{"formula": "pristine Mo(110) compared to a-SiO₂ with a surface OH density of 4.1 per nm²", "case": "initial uptake of MoO2Cl2 after the inhibitor trimethoxy(phenyl)silane (100 Pa; a full layer wherever it stays), 10 Pa precursor partial pressure", "xc": "transition-state theory on optB88-vdW//r2SCAN+rVV10 (no better than guessing on published processes)", "remark": "r2SCAN+rVV10 missed its lab check on sticking probabilities; first steps on ideal surfaces, not a film's selectivity; one patch of a glass that a learned potential made; the slab has a lower form; this approach missed its lab check on selectivity; uptake on Mo(110) may be too high", "orders of magnitude by which uptake on Mo(110) is faster than on SiO₂ at 250 °C": 2.9}